MgNiAu6 (space group P4/mmm), Ca substituting for Mg, 1 in 4; PBEsol; DOS near EF (about ±0.4 eV): 0.502 states/eV per atom
Y4ScSe7 (space group Cm, #8), P_Se (site 5 of 7), 1 in every 21 substituted; HSE06; DOS near EF (about ±0.4 eV): 0.121 states/eV per atom
SrNiSnGe2 (space group I4mm, #107), neutral V_Sn, 25 atoms per supercell; HISS; DOS near EF (about ±0.4 eV): 0.297 states/eV per atom
TiMoNi2Al4 (space group Pmm2, #25), Mn_Mo, 1 in every 4 substituted; TM; DOS near EF (about ±0.4 eV): 0.689 states/eV per atom; degree of spin polarisation around EF: 0.89 %; total spin moment per cell: 3.253 Bohr magnetons; largest atomic spin magnetic moment: 2.642 Bohr magnetons